DFT results

Co(0001) (clean surface), surface Co atom (bonded to 9 Co, and to O of the adsorbate; 0.2 Å above the adsorbate-free surface's top heavy atom) beside intact adsorbed MeSO3H, coverage 1.19 per nm²; PBEsol ΔSCF on r2SCAN+rVV10 geometries (remark: its lab check passed, but had no case like this; at best metastable, as a reacted form is lower; about the mean of a spin-split line); ΔBE(Co 2p3/2) vs. the substrate peak: -0.16 eV